Q: What does DFT-r2SCAN give for an O atom (bonded to 2 In and 2 Zn; 2.75 Å from the defect) at interstitial H (charge +1; as a hydroxyl; nearest metals Zn at 2.3 Å, In at 2.5 Å, In at 2.6 Å, Ga at 2.8 Å and Zn at 3.0 Å) in amorphous InGaZnO$_4$ (remark: such values missed their lab check; a learned potential made the glass; the sign means little, as η is near 1)?
A: The ¹⁷O C_Q is -2.08 MHz and the asymmetry η$_Q$ of the quadrupole coupling tensor is 0.91.

Q: What does B3LYP-D4/C-PCM with no outer waters give for [Ti(NH$_2$O)(OH)$_3$(H$_2$O)]⁰(aq) (roughly octahedral, singlet, ligand bound by 1 O on N and 1 amine N; ligand, in any protonation state: hydroxylamine)?
A: The O–H distance for the bond involving the most positive hydrogen atom is 0.970 angstrom, the zero-point energy correction is 243.9 kJ/mol and the titanium coordination number (CN) is 6.

Q: What does transition-state theory on ωB97M-V//r²SCAN+rVV10 give for the reaction Ru(tmm)(CO)3 → Ru(tmm)(CO)2* + CO (Ru(tmm)(CO)3 = tricarbonyl(trimethylenemethane)ruthenium) at a full inhibitor layer of butanoic acid (bound by nPrCOOH + OH* → C4H7O2* + H2O; 0.7 per nm²) on methylated amorphous SiO2 (a model of SiOCH), with 2.8 Si-CH3 and 1.4 OH per nm² (1.45 nm² cell, gas at 10 Pa) (remark: not checked against measurements; one patch of a glass that a learned potential made; the slab may have a lower form; with estimated vibrations)?
A: The −k$_B$ d ln k$_{des}$/d(1/T) of the gaseous product at 250 °C is 0.17 eV and the 250 °C desorption rate constant of the gaseous product, as log10(k/s⁻¹) is 12.4.

Q: What does PBEsol ΔSCF on r²SCAN+rVV10 geometries give for a Cl atom (bonded to Hf of the surface; accepting an H bond from O) of reacted ZrCl4 (split into Cl3Zr (on Hf and O) and Cl (on Hf)) on hydroxylated (-111) surface of monoclinic HfO$_2$ with 2.3 terminal and 2.3 bridging OH groups per nm² (θ = 0.76 nm⁻²) (remark: its lab check passed, but had no case like this; other products may be lower)?
A: The E$_B$(Cl 2p3/2) (adsorbate-free surface E$_{vac}$ = 0, calibrated to one experimental line) is 202.68 eV.

Q: What does rev-vdW-DF2//r²SCAN+rVV10 give for the reaction Ru(EtCp)2 → C14H17Ru* + H* (by C-H scission; Ru(EtCp)2 = bis(ethylcyclopentadienyl)ruthenium) at a full inhibitor layer of (dimethylamino)trimethylsilane (bound by SiMe3(NMe2) → SiC5H14N* + ½ H2; 1.9 per nm²) on pristine Ru(0001) (1.57 nm² supercell) (remark: not checked against measurements; the inhibitors move aside, over an unknown barrier)?
A: The reaction energy from the separated reactants to the adsorbed products is -0.14 eV.

Q: What does CCSD(T)//ωB97X-D3(BJ) give for the gas-phase reaction CH3CH2SH + cyclo[OSiH2OSiH2OSiH2] → CH3CH2SSiH2OSiH2OSiH2OH (second reactant: a molecular model of a siloxane ring of three Si; surface modeled: silica) (remark: not checked against measurements)?
A: The enthalpy change of the reaction at 298 K is 26.3 kJ/mol.

Task: estimate the r²SCAN+rVV10 result for a free-standing (011) film of 8 cation layers cut from polar orthorhombic (Pca21) Hf0.5Zr0.5O2 (polar axis c, Hf and Zr in alternate planes, with 1 × (Cl⁻ added on the positive face and H⁺ added on the negative face) per 37 Å² cell) (remark: not checked against measurements).
Answer: surface stress f$_{xx}$ (x along the 5.25 Å cell edge, tensile > 0) -0.11 N/m, surface stress in the in-plane direction orthogonal to the 5.25 Å edge of the surface cell (positive values tensile) 3.67 N/m and absolute in-plane shear surface stress parallel to the 5.25 Å cell edge 0.03 N/m

Q: What does optB86b-vdW on r²SCAN geometries give for W diffusion by exchange with a vacancy in RuTi (Pm-3m, No. 221) (occupying the Ti lattice site, associated with a missing Ti atom) (remark: not checked against measurements; activation energies built on it missed their lab check)?
A: The migration energy for three-dimensional diffusion is 3.58 eV and the peak energy of the highest impurity–vacancy exchange step, measured from the most strongly bound impurity–vacancy pair is 3.58 eV.